Calculations on ordered Cs0.5Rb0.5BrF (space group I4mm, tetragonal) (at 3 GPa) with DFT-PBEsol yield a static relative permittivity of 7.6.
Calculations on KSbTe2 (space group R3m, rhombohedral) with DFT-PBEsol (remark: doubtful) yield a static relative permittivity of 35.3.
Calculations on Cs2Mg3SiAs4 (space group C222, orthorhombic) with DFT-r2SCAN yield a static relative permittivity of 11.5.
Calculations on RbSiH2 (space group C2, monoclinic) with DFT-r2SCAN yield a static relative permittivity of 5.4.
With BLYP+U, we obtain for KZrF5 (space group Immm, orthorhombic) a static relative permittivity of 7.1.
With DFT-PBEsol, we obtain for BeCd2O3 (space group Imm2, orthorhombic) (on the lattice of BeMg2O3) (remark: doubtful) a static relative permittivity of 9.2.
Calculations on rhombohedral LAO with r2SCAN+D3(BJ)-ATM yield a static relative permittivity of 26.2. Experimentally, LaAlO3 (R-3c) has a static permittivity of 23.4 (perovskite, at microwave frequency).
With DFT-r2SCAN, we obtain for ordered Cs0.5Na0.5MgAs0.25P0.75 (space group I4mm, tetragonal) a static relative permittivity of 11.5.